DFT results

[PET-MAD-S 1.6 (machine-learned potential)] Ti2Pt2In (space group No. 127): volume per atom = 17.2 Å3/atom
[DFT-PBEsol] Sr3Au2Ge2 (space group C2/m): volume per atom = 27.2 Å3/atom
[PET-OMat-S (machine-learned potential)] ordered Sn0.125Ge0.875S0.25Se0.5Te0.25 (space group No. 107): volume per atom = 24.6 Å3/atom
[DFT-HSE06] Ca2IrRhGa (space group No. 5): volume per atom = 20.4 Å3/atom